Simulation summary

| crystal | symmetry | case | functional | result |
|---|---|---|---|---|
| Ca₂Nb₂SnGe | No. 63 | - | r2SCAN | maximum distance from Sn to its first-shell neighbors 3.363 Å |
| BaSn₂O₃ | No. 15 | at 2 GPa | HSE06 | maximum distance from Sn to its first-shell neighbors 2.093 Å; ΔV/V -4.367 % |
| Pb₂SnS₃ | No. 38 | - | r2SCAN+rVV10 | maximum distance from Sn to its first-shell neighbors 2.532 Å |
| Hf₂Ti₂SnS₁₀ | No. 12 | at 6 GPa | r2SCAN+D3(BJ) | maximum distance from Sn to its first-shell neighbors 2.549 Å; ΔV/V -10.87 % |
| Hf₂SnO | No. 43 | at 6 GPa | r2SCAN | maximum distance from Sn to its first-shell neighbors 3.284 Å; ΔV/V -4.009 % |
| PdSn | No. 62 | +0.8% uniaxial strain along [010] | r2SCAN | maximum distance from Sn to its first-shell neighbors 2.818 Å; mean lateral strain ε_lat -0.358 % |
| AgSn2Se3 | Immm | +1% biaxial strain in the (001) plane | r2SCAN | maximum distance from Sn to its first-shell neighbors 2.923 Å; out-of-plane strain normal to (001) -1.044 % |
| CdSnO₂ | No. 31 | - | r2SCAN+rVV10 | maximum distance from Sn to its first-shell neighbors 2.167 Å |
| HfZrSn₂S₈ | No. 12 | +2.4% biaxial strain in the (001) plane | r2SCAN | maximum distance from Sn to its first-shell neighbors 2.636 Å; out-of-plane strain normal to (001) -1.046 % |
| PbSnO₃ | No. 12 | +1.5% biaxial strain in the (001) plane | r2SCAN+rVV10 | maximum distance from Sn to its first-shell neighbors 2.184 Å; out-of-plane strain normal to (001) -1.021 % |
| Pd4Cu3Sn2 | C2/m | +1% biaxial strain in the (100) plane | r2SCAN | maximum distance from Sn to its first-shell neighbors 2.961 Å; out-of-plane strain normal to (100) -0.856 % |
| Sn₂SeTe | No. 31 | +0.8% uniaxial strain along [100] | r2SCAN+rVV10 | maximum distance from Sn to its first-shell neighbors 2.965 Å; mean lateral strain ε_lat -0.323 % |
| Cu₅AuSn₂ | No. 38 | -2.25% biaxial strain in the (001) plane | r2SCAN | maximum distance from Sn to its first-shell neighbors 3.078 Å; out-of-plane strain normal to (001) 3.462 % |
| NbSn₂PtTe₇Se | No. 6 | -0.75% uniaxial strain along [001] | PBEsol | maximum distance from Sn to its first-shell neighbors 3.068 Å; mean lateral strain ε_lat 0.310 % |
| SnF₄ | No. 15 | at 3 GPa | HSE06+D3 | maximum distance from Sn to its first-shell neighbors 2.099 Å; ΔV/V -6.311 % |
| NbSn₂ | No. 70 | at 3 GPa | r2SCAN | maximum distance from Sn to its first-shell neighbors 3.622 Å; ΔV/V -2.666 % |